Computed values

cubic Ag4InSr (F-43m) was studied in r2SCAN-L, where its energy of formation equals -0.20 eV per atom.

trigonal SSe2Sr3 (P-3m1) was studied in PBEsol, where its energy of formation equals -2.12 eV per atom.

Within LDA, rhombohedral AlSbTeZn (R3m) is found to have an energy of formation of -0.26 eV per atom.

Within MS-PBEl, tetragonal HfMnPdTi (P4mm) is found to have an energy of formation of -0.50 eV per atom.

tetragonal S3SbY4 (I4/mmm) was studied in r2SCAN, where its energy of formation equals -2.00 eV per atom.

trigonal Pb5SiSn2 (P3m1) was studied in r2SCAN, where its energy of formation equals 0.24 eV per atom.

Within revTPSS, SrIrZn (Imma) (remark: doubtful: it includes the strain energy of another functional's geometry) is found to have an energy of formation of -0.17 eV per atom.

Within vdW-DF3-opt2, ScYInGa (P4mm) is found to have an energy of formation of -0.55 eV per atom.

trigonal BaBi2Cu2La (P-3m1) was studied in PBEsol, where its energy of formation equals -0.57 eV per atom.

Within HSE06, hexagonal CMo2Sn (P-6m2) is found to have an energy of formation of 0.25 eV per atom.

TiSTe (P-6m2) was studied in rVV10, where its energy of formation equals -0.86 eV per atom.

tetragonal In2OTi6 (P4/mmm) was studied in HSE06 (remark: doubtful: it includes the strain energy of another functional's geometry), where its energy of formation equals -0.69 eV per atom.

Within PBEsol, SrLaCo (Cmcm) is found to have an energy of formation of 0.02 eV per atom.

Within AM05, orthorhombic AsBaGe2PRu4Sr (Amm2) (remark: doubtful: it includes the strain energy of another functional's geometry) is found to have an energy of formation of -0.61 eV per atom.

orthorhombic Cd2Mg2O5Zn (Imm2) was studied in MS-PBEl, where its energy of formation equals -1.65 eV per atom.

Within BEEF-vdW, triclinic HfS5TeTiZr (P1) is found to have an energy of formation of -1.40 eV per atom.

Ti3Hf (Amm2) was studied in SCAN (remark: doubtful: it includes the strain energy of another functional's geometry), where its energy of formation equals 0.03 eV per atom.

Within SevenNet-0 (machine-learned potential), orthorhombic CuLaPt2Zn2 (Cccm) is found to have an energy of formation of -0.69 eV per atom.

orthorhombic Ge2La2Sc (Immm) was studied in HSE06, where its energy of formation equals -0.87 eV per atom.

Within LDA, tetragonal BeMgSe2 (I-42d) is found to have an energy of formation of -0.99 eV per atom.

Within r2SCAN+SOC, tetragonal GaIr2Zn (P4/mmm) is found to have an energy of formation of -0.36 eV per atom.

InGaTe2 (R3m) was studied in r2SCAN+D4 (remark: doubtful: it includes the strain energy of another functional's geometry), where its energy of formation equals -0.42 eV per atom.

Within AM05, tetragonal Au4Hf (I4/m) (remark: doubtful: it includes the strain energy of another functional's geometry) is found to have an energy of formation of -0.44 eV per atom.

Zr8Fe3Ni (P422) was studied in r2SCAN, where its energy of formation equals -0.04 eV per atom.